- pristine ruthenium (0001) substrate, C atom (bonded to H, 2 C and Ni; one of 4 alike) of intact adsorbed NiCp2, at a coverage of 0.99/nm²: PBEsol ΔSCF on r2SCAN+rVV10 geometries (remark: not checked against measurements; partly dissociated, with a bond stretched by over 18%) work-function-corrected C 1s binding energy shift vs. C with 4 bonded H neighbours in CH4 vapour (Φ of the adsorbate-free surface added) -1.37 eV
- amorphous InGaZnO4 with a low mass density of 4.75 g cm⁻³, O atom (bonded to 1 Ga and 3 Zn; to 1 Ga and 2 Zn without the defect; 3.57 Å from the defect) at an O vacancy with one H 4.1 Å away (charge +1; as H on metal; the missing O was bonded to 2 Ga and 1 Zn; the metals nearest to the vacant site are Zn at 2.0 Å, Ga at 2.5 Å, Ga at 3.3 Å, In at 3.6 Å and In at 3.7 Å): HSE06 on r2SCAN geometries (remark: such values missed their lab check; a learned potential made the glass; includes a lasting rearrangement of the glass; the sign means little, as η is near 1) ¹⁷O quadrupole coupling C_Q (eQV_zz/h) 3.81 MHz
- α-cristobalite SiO2(101) with 4.9 single silanols per nm², band of the rock of CH3 bonded to N (mixed with the antisymmetric N-C stretch of CH3 bonded to N; bend of OH bonded to Si; the 2nd highest in wavenumber of 3 such; 10 modes per cell) at the reacting site after the step O-SiMe3* + Sn(NMe2)4 → O-Sn(NMe2)3* + SiMe3(NMe2) (earlier: SiMe3(NMe2) binds at O-H and loses NMe2 as HNMe2), 1.6 nm² cell: rev-vdW-DF2 (remark: not checked against measurements; the product may have lower forms) IR intensity per cell with the field normal to the surface 40 km/mol
- reaction MoO2(acac)2* → MoO2(CH3C(O)CC(CH3)O)(acac)* + H* on Mo(110) precovered with 5.7 CH3 per nm², 1.75 nm² cell, acac: acetylacetonate: harmonic transition-state theory on r2SCAN+rVV10//rev-vdW-DF2 (remark: the same calculation in rev-vdW-DF2 missed its lab check on clean surfaces' barriers; may be too fast, as any rise to the separated fragments isn't counted) log10 of the rate constant of the forward reaction in s⁻¹ at 200 °C 7.7, log10 of the rate constant of the forward reaction in s⁻¹ at 300 °C 8.7, log10 of the rate constant of the forward reaction in s⁻¹ at 400 °C 9.4, log10 of the reactive sticking coefficient at 300 °C, neglecting site blocking by the layer 0.0
- cyclo[C(O)CHCH2CHCHCHCHCH] surface species on rhodium (100): optB88-vdW//rev-vdW-DF2 (remark: the same calculation in rev-vdW-DF2 missed its lab check) formation energy referenced to gas-phase H2O, CH4 and H2 6.33 eV
- amorphous gallium-zinc oxide (2:1 Ga:Zn), O atom (bonded to 2 Ga and 1 Zn at 1.81 to 2.07 Å), undefected host, quenched structure no. 4: r2SCAN (remark: such values missed their lab check; a learned potential made the glass) ¹⁷O quadrupole coupling C_Q (eQV_zz/h) 5.33 MHz, electric-field-gradient (EFG) asymmetry η 0.85
- substitutional Ir on the Si site 3.1 Å below the Ni-terminated δ-Ni2Si(100) surface, lattice constants ordered b < a < c: r2SCAN+rVV10 on rescaled rev-vdW-DF2 geometries (remark: the same calculation in rev-vdW-DF2 missed its lab check on pure metals; the clean slab may be magnetic; a whole plane shifted sideways, so it may depend on the slab's size) E_sub (Ir replacing Si, solid Ir and Si as references) 2.82 eV
- bare monoclinic HfO2(001), Cl atom (in Cl3Si; bonded to Si, and to Hf of the surface) of reacted SiCl4 (split into Cl3Si (on Hf and O) and Cl (on Hf)), coverage 0.95 per nm²: PBEsol ΔSCF on r2SCAN+rVV10 geometries (remark: not checked against measurements; the surface is metastable, as it has a lower form; includes a rearrangement of the slab; other products may be lower) chemical shift ΔEb of the chlorine 2p3/2 binding energy relative to chlorine bonded to silicon in SiCl4 vapour -0.74 eV